DFT results

Calculations on the reaction Si-H* + InCl3 → Si-InCl2* + HCl (ligand exchange on a hydrogen-ended surface) on Si(100)-(2×1) with a monolayer of hydrogen (one H on every dimerized Si) (calculated in a cell of 1.18 square nanometers) with r2SCAN+rVV10 (remark: other bonds change too) yield a saddle-point distance R(H···Cl) of the bond formed in the reaction of 1.77 angstrom, a saddle-point distance R(In···Si) of the bond formed in the reaction of 2.60 angstrom, a TS bond length of the scissile Si-H bond of 1.88 angstrom, a TS bond length of the scissile In-Cl bond of 2.58 angstrom and an imaginary wavenumber of the transition state (lower limit) of 809 cm^-1.